First-principles data

Within HSE06, ScInCu2O4 (P2/m, #10) (keeping the Cu2InAlO4 lattice) is found to have a calculated smallest direct gap of 3.248 eV.